We ran DFT (r2SCAN) on Ta6AgPd3 (Amm2) and found that its formation energy from the elements is -0.19 eV per atom.
When tetragonal DyRh2PtB (#123) is calculated with DFT-PBEsol, the average DOS within approximately ±0.2 eV of the Fermi level is 1.620 states/eV per atom, the DOS spin polarization near EF is -90.66 % and the max. atomic spin moment ms is 4.831 μB.
When monoclinic Ti2Ru2C3 (#12) is calculated with DFT-PBEsol (remark: without LO-TO splitting), the ω_max(Γ) is 727 cm⁻¹.
We ran hybrid DFT (HSE06) on monoclinic YSc3O8 (#8) ((010) in-plane biaxial strain of -1.6%) and found that its calculated direct gap Eg,dir is 5.659 eV.
We ran PET-OMAD-S (machine-learned potential) on tetragonal ordered Sn0.1Si0.9 (#82) and found that its GH is 44.11 GPa, its E_VRH is 112.0 GPa, its C11 is 131.2 GPa, its C12 is 51.28 GPa, its C13 is 59.89 GPa and its C33 is 123.9 GPa.
When monoclinic Ag2ZnSiS4 (#7) (uniaxial strain ∥ [001]: -1%) is calculated with r²SCAN+D3(BJ), the total energy per atom referenced to zero strain is 0.330 meV/atom and the uniaxial stress (tension positive) is -0.505 GPa.
In the lab, unstrained ZnTe (F-43m) shows a thermal conductivity of 0.18 W/(cm K) (300 K, lattice part). We ran DFT (r2SCAN) on zinc blende ZnTe (+1.5% shear deformation between [110] and [001]) and found that its Tr(κL)/3 at 300 K is 19.73 W/m·K and its mean κ_lat of the monoisotopic crystal at T = 300 K is 20.66 W/m·K.
We ran mBEEF on orthorhombic WTiMo2Te8 (#25) (1 GPa) and found that its average DOS within approximately ±0.4 eV of the Fermi level is 0.429 states/eV per atom.
We ran DFT (LDA) on tetragonal Fe3Pd2 (#139) and found that its average DOS within approximately ±0.4 eV of the Fermi level is 1.029 states/eV per atom, its DOS spin polarization near EF is -10.34 % and its max. atomic spin moment ms is 2.664 μB.
When tetragonal La2AsO2 (#139) is calculated with SevenNet-l3i5 (machine-learned potential) (remark: without LO-TO splitting), the ω_max(Γ) is 455 cm⁻¹.
We ran hybrid DFT (HSE06) on Cd2SnSiAs4 (I-42m) and found that its formation energy from the elements is -0.16 eV per atom.
We ran DFT (r2SCAN) on rhombohedral KRb2YI6 (#148) (remark: doubtful) and found that its me* is 2.54 m0.
When tetragonal CuAgZnTiS4 (#82) is calculated with PET-OMAD-S (machine-learned potential), the K0 is 78 GPa.
We ran BLYP on TaPtCu4 (F-43m) and found that its formation energy from the elements is -0.15 eV per atom.
We ran DFT (r2SCAN) on monoclinic PNO (#9) and found that its lowest optical phonon frequency at Γ (imaginary shown as negative) is 224.0 cm⁻¹, its Tr(κL)/3 at 300 K is 53.98 W/m·K and its mean κ_lat of the monoisotopic crystal at T = 300 K is 54.04 W/m·K.
We ran MVS on monoclinic HfSi2O6 (#8) and found that its directionally averaged hole effective mass (harmonic mean) is 1.851 m0.
When MgIrZn2 (I4/mmm) is calculated with hybrid DFT (HSE06), the calculated band gap Eg is 0.00 eV.
We ran DFT (r2SCAN) on Al3InS6 (Cm) and found that its a-axis lattice constant is 12.58 Å, its unit-cell parameter b is 6.772 Å, its c-axis lattice parameter is 7.010 Å, its mass density is 2.514 g/cm³, its average nearest-neighbor distance ⟨dNN⟩ is 2.256 Å and its β (conventional cell) is 120.8 degrees.
We ran DFT-PBEsol on tetragonal ZrPt2Cu (#139) and found that its formation energy from the elements is -0.84 eV per atom.
When rhombohedral BaV2As2O11 (#166) (constrained to the BaTa2As2O11 lattice) is calculated with DFT-PBEsol, the lowest optical phonon frequency at Γ (imaginary shown as negative) is -570.5 cm⁻¹.
When monoclinic Nb2Ta (#12) (uniaxially strained by +1.5% along [100], zero transverse strain) is calculated with DFT-PBEsol (remark: doubtful: it relaxed to a cell whose proportions differ from the given one's by over 8%; without LO-TO splitting), the ω_max(Γ) is 192 cm⁻¹.
In the lab, unstrained ZnSnAs2 (chalcopyrite, I-42d) shows a = 5.851, c = 11.704 Å (298 K) and a density of 5.53 g/cm³ (pycnometric). We ran hybrid DFT (HSE06) on chalcopyrite ZnSnAs2 (#122) ((001) in-plane biaxial strain of -1%) and found that its a-axis lattice constant is 5.825 Å, its c-axis lattice parameter is 11.90 Å, its mass density is 5.492 g/cm³, its average nearest-neighbor distance ⟨dNN⟩ is 2.508 Å, its d_min(Sn–first shell) is 2.611 Å and its longest center-to-vertex distance in the Sn coordination polyhedron is 2.611 Å.
When rhombohedral B2PSb (#160) (uniaxial strain ∥ [0001]: +0.5%) is calculated with CAM-B3LYP, the calculated band gap Eg is 4.09 eV.
We ran PET-OMat-S (machine-learned potential) on hexagonal KBaSb (#194) and found that its lowest optical phonon frequency at Γ (imaginary shown as negative) is -31.57 cm⁻¹.
We ran DFT-PBEsol on trigonal ZnNbF6 (#149) ((0001) in-plane biaxial strain of +1.6%) and found that its volume per atom is 13.1 Å^3/atom.
When Ag2Bi2O2SSe (P4mm) is calculated with DFT-PBEsol, the directionally averaged hole effective mass (harmonic mean) is 0.378 m0.
When rhombohedral SrMgAsCl (#160) is calculated with DFT-PBEsol, the formation energy from the elements is -1.38 eV per atom.
When trigonal Hf2TiPt9 (#164) ((0001) in-plane biaxial strain of -2.25%, no out-of-plane cell relaxation) is calculated with DFT-PBEsol, the lowest optical phonon frequency at Γ (imaginary shown as negative) is 80.62 cm⁻¹.
We ran DFT (r2SCAN) on CsLuScF7 (Amm2) and found that its highest Gamma-point phonon wavenumber of the calculated cell is 516.7 cm⁻¹ and its excess enthalpy over a mechanical mixture of Cmmm CsSc2F7 and Cmmm CsLu2F7 is 6.910 meV/atom.
We ran HSEsol on orthorhombic ordered CaTe0.2Se0.8 (#71) and found that its calculated direct gap Eg,dir is 2.716 eV.
When rhombohedral La2FeNiO6 (#148) is calculated with mBEEF, the net spin moment is 0.40 μB/atom.
We ran DFT-PBEsol on rhombohedral Cs2SN2 (#166) and found that its me* is 0.97 m0.